Calculations on the (1 0 0) tetragonal WPtAu surface in P4/nmm, No. 129 (5.5 Å thick film) with TM yield a density of states within about 0.2 eV of the Fermi level of 0.633 states/eV per atom.
With r²SCAN+SOC, we obtain for orthorhombic Sc4HfN5 in Immm, No. 71 a density of states within about 0.2 eV of the Fermi level of 0.137 states/eV per atom.
Calculations on the (001) surface of NbAu2 in I4/mmm (12.1 Å film) with HISS (remark: doubtful) yield a density of states within about 0.2 eV of the Fermi level of 0.570 states/eV per atom.
With LDA, we obtain for the (0 0 1) tetragonal Au2Ag surface in I4/mmm, No. 139 (18.4 Å thick film) a density of states within about 0.2 eV of the Fermi level of 0.295 states/eV per atom.
With vdW-DF2, we obtain for the (010) surface of TaNi4Ga in C2/m (11.7 Å film) a density of states within about 0.2 eV of the Fermi level of 0.688 states/eV per atom.
With HSE06, we obtain for the (100) surface of MoAl in P4/nmm (9.6 Å film) a density of states within about 0.2 eV of the Fermi level of 0.491 states/eV per atom.
With r²SCAN+D3(BJ), we obtain for the (1 1 0) tetragonal Zr2NbIn surface in P4/mmm, No. 123 (5.0 Å thick film) a density of states within about 0.2 eV of the Fermi level of 1.179 states/eV per atom.
With N12, we obtain for the (0 0 1) tetragonal Co2Pt surface in I41/amd, No. 141 (11.0 Å thick film) a density of states within about 0.2 eV of the Fermi level of 1.389 states/eV per atom and a largest spin moment on one atom of 1.816 μB.
With LDA, we obtain for tetragonal AgCu2Al2 in P4/mbm, No. 127 a density of states within about 0.2 eV of the Fermi level of 0.267 states/eV per atom.
With MS0, we obtain for the (1 0 0) monoclinic Co4Ni surface in C2/m, No. 12 (10.6 Å thick film) a density of states within about 0.2 eV of the Fermi level of 0.607 states/eV per atom, a spin polarisation near the Fermi level of -52.95 % and a largest spin moment on one atom of 1.904 μB.
With PBEsol, we obtain for the (3 1 1) L12 VIr3 surface (4.6 Å thick film) (remark: doubtful: this method may have relaxed the cell to another structure than the given one) a density of states within about 0.2 eV of the Fermi level of 1.022 states/eV per atom.
Calculations on the (1 0 1) tetragonal Y4Sc3 surface in I4/mmm, No. 139 (13.6 Å thick film) with optPBE-vdW yield a density of states within about 0.2 eV of the Fermi level of 1.815 states/eV per atom.